{"compound": "AlBr adsorbed on Al-terminated D023-ZrAl3(110)", "method": "optB88-vdW//rev-vdW-DF2", "remark": "the same calculation in rev-vdW-DF2 missed its lab check on binding energies; some starts fell apart, so it may be short-lived", "Gibbs adsorption energy within the harmonic approximation at 200 °C and 10 Pa [eV]": -0.63, "Gibbs adsorption energy within the harmonic approximation at 300 °C and 10 Pa [eV]": -0.39, "Gibbs adsorption energy within the harmonic approximation at 400 °C and 10 Pa [eV]": -0.16}
{"compound": "Al(N(CH₃)₂)2(Me-amd)* on Al–Ni-terminated NiAl(110)", "system": "Me-amd: N,N'-dimethylacetamidinate", "method": "rev-vdW-DF2", "remark": "this method missed its lab check on binding energies", "Gibbs adsorption energy within the harmonic approximation at 300 °C and 10 Pa [eV]": 0.02}